Simulation summary

Ta3Si2 [P4/mbm] was studied in HSE06 hybrid DFT, where its density of states N(E) averaged over approximately EF ± 0.4 eV equals 0.419 states/eV per atom.